| Formula | System | Functional | Remark | Standard-state Gibbs free energy change (25 °C) [kJ/mol] |
|---|---|---|---|---|
| aqueous conversion of [VO2(H3PO4)(H2O)3]⁺ (distorted octahedral, singlet, ligand bound by 1 phosphoryl O, protonated at phosphoryl O ×3) to [VO2(H3PO4)(H2O)2]⁺ (trigonal bipyramidal, singlet, ligand bound by 1 phosphoryl O, protonated at phosphoryl O ×3) | balanced by liquid water; ligand, in any protonation state: phosphate | ωB97M-V/SMD//B3LYP-D4 with no outer waters | not checked against measurements | 2.8 |
| the aqueous conversion of [Ni(C5H10NO2S)(H2O)3]⁺ (octahedral, triplet, ligand bound by 1 amine N, 1 carboxyl O and 1 thioether S) to [Ni(C5H10NO2S)(H2O)4]⁺ (octahedral, triplet, ligand bound by 1 amine N and 1 thioether S) | balanced by liquid water; ligand, in any protonation state: L-methioninate | LC-ωPBE-D3(BJ)/SMD//B3LYP-D4 with no outer waters | not checked against measurements | 34.7 |
| aqueous conversion of [MoO2(C4H4O6)(OH)(H2O)]⁻ (distorted octahedral, singlet, ligand bound by 1 alcohol O and 1 carboxyl O, protonated at alcohol O and carboxyl O) to [MoO2(C4H4O6)(OH)]⁻ (square pyramidal, singlet, ligand bound by 1 alcohol O and 1 carboxyl O, protonated at alcohol O and carboxyl O) | balanced by liquid water; ligand, in any protonation state: L-tartrate | r2SCAN-D4/SMD//B3LYP-D4 with no outer waters | not checked against measurements | -4.2 |
| the aqueous conversion of [Ru(C3H6NO2)(H2O)4]²⁺ (octahedral, doublet, ligand bound by 1 amine N and 1 carboxyl O) to [Ru(C3H7NO2)(OH)(H2O)3]²⁺ (octahedral, doublet, ligand bound by 1 amine N and 1 carboxyl O, protonated at carboxyl O) | balanced by liquid water; ligand, in any protonation state: β-alaninate | r2SCAN-D4/SMD//B3LYP-D4 with no outer waters | not checked against measurements | 2.6 |
| aqueous conversion of [As(C3H3O4)(OH)2] (trigonal pyramidal, singlet, ligand bound by 1 carboxyl O, protonated at carboxyl O) to [As(C3H2O4)(OH)] (trigonal pyramidal, singlet, ligand bound by 2 carboxyl O) | balanced by liquid water; ligand, in any protonation state: malonate | LC-ωPBE-D3(BJ)/SMD//B3LYP-D4 with no outer waters | not checked against measurements | 10.3 |
| the aqueous conversion of [FeF2(OH)(H2O)3] (distorted octahedral, sextet) to [FeF2(OH)(H2O)] (tetrahedral, sextet) | balanced by liquid water | LC-ωPBE-D3(BJ)/SMD//B3LYP-D4 with no outer waters | not checked against measurements | -2.9 |
| aqueous conversion of [Ga(C4H5NO4)(H2O)3]⁺ (octahedral, singlet, ligand bound by 1 amine N and 2 carboxyl O) to [Ga(C4H6NO4)(OH)(H2O)3]⁺ (octahedral, singlet, ligand bound by 1 amine N and 1 carboxyl O, protonated at carboxyl O) | balanced by liquid water; ligand, in any protonation state: iminodiacetate | r2SCAN-D4/SMD//B3LYP-D4 with no outer waters | not checked against measurements | 37.0 |
| the aqueous conversion of [Cu(C2H6O2)(H2O)5]²⁺ (octahedral, doublet, ligand bound by 1 alcohol OH, protonated at alcohol O and coordinated alcohol O) to [Cu(C2H6O2)(H2O)4]²⁺ (square pyramidal, doublet, ligand bound by 1 alcohol OH, protonated at alcohol O and coordinated alcohol O) | balanced by liquid water; ligand, in any protonation state: ethylene glycol | r2SCAN-D4/SMD//B3LYP-D4 with no outer waters | not checked against measurements | 13.1 |